DFT results

trigonal ordered In0.375Ga0.625Se0.75S0.25 in No. 156 / rVV10 / theoretical energy of the lowest unoccupied state relative to the highest occupied state: 0.066 eV
MnHgC4N4S4 in I-4, As substituting for S, 1 in 8 / HSE06 hybrid DFT / theoretical energy of the lowest unoccupied state relative to the highest occupied state: 1.884 eV / net μ_spin per cell: 11 μ_B / maximum local spin moment: 4.479 μ_B
trigonal AlIn2AsSb2 in No. 156, neutral Al antisite on the Sb site (site 2 of 4), 36 atoms per supercell / r2SCAN meta-GGA / theoretical energy of the lowest unoccupied state relative to the highest occupied state: 0.000 eV
Bi2OS2 in Cmme, Si substituting for S (4-fold site), 1 in 12 / HSE06+D3(BJ) (remark: doubtful: the cell isn't fully relaxed) / theoretical energy of the lowest unoccupied state relative to the highest occupied state: 0.000 eV / net μ_spin per cell: 1 μ_B / maximum local spin moment: 0.399 μ_B
monoclinic OsRuSe4 in No. 10, neutral vacant Os site, 24 atoms per supercell / DFT (PBEsol) / theoretical energy of the lowest unoccupied state relative to the highest occupied state: 0.000 eV
SrV2P4O14 in P-1, Sb substituting for P (site 1 of 2), 1 in 8 / HISS / theoretical energy of the lowest unoccupied state relative to the highest occupied state: 3.532 eV / net μ_spin per cell: 8 μ_B / maximum local spin moment: 1.666 μ_B
tetragonal Cs2GeCl5Br in No. 107 / r2SCAN0 / theoretical energy of the lowest unoccupied state relative to the highest occupied state: 3.996 eV
MgS in Pmmn, Bi substituting for Mg (site 2 of 2), 1 in 24 / r2SCAN meta-GGA / theoretical energy of the lowest unoccupied state relative to the highest occupied state: 0.976 eV
Bi2WO6 in P42/mnm, N substituting for O (2-fold site), 1 in 24 / HSE06 hybrid DFT / theoretical energy of the lowest unoccupied state relative to the highest occupied state: 0.000 eV
trigonal Bi2SbSe3 in No. 164, substitutional Sn impurity at the Bi site (site 2 of 2), on 1 of 12 sublattice sites / r2SCAN+D3(BJ)-ATM / theoretical energy of the lowest unoccupied state relative to the highest occupied state: 0.000 eV
monoclinic CdCu2GeS2Te2 in No. 5, substitutional Ag impurity at the Cd site, on 1 of 4 sublattice sites / DFT-LDA / theoretical energy of the lowest unoccupied state relative to the highest occupied state: 0.000 eV
orthorhombic Hg3SSeTe in No. 44, neutral vacant Hg site (next to 2 S and 2 Se), 30 atoms per supercell / r2SCAN+D4 / theoretical energy of the lowest unoccupied state relative to the highest occupied state: 0.000 eV
trigonal ordered Mg0.5Cd0.5S0.75Te0.25 in No. 156, substitutional Sb impurity at the Te site, on 1 of 4 sublattice sites / BEEF-vdW (remark: doubtful: the moment doesn't fit the electron count, so bands are partly filled on this k-mesh) / theoretical energy of the lowest unoccupied state relative to the highest occupied state: 0.000 eV
4H-germanium, Cd substitutional (site 2 of 2), on 1 of 72 sublattice sites / r2SCAN+rVV10 / theoretical energy of the lowest unoccupied state relative to the highest occupied state: 0.000 eV
hexagonal GeSi5 in No. 187, substitutional As impurity at the Si site (site 2 of 5), on 1 of 40 sublattice sites / DD-r2SCANH / theoretical energy of the lowest unoccupied state relative to the highest occupied state: 0.000 eV
trigonal Al5GaAs2Sb4 in No. 156 / DFT (PBEsol) / theoretical energy of the lowest unoccupied state relative to the highest occupied state: 0.178 eV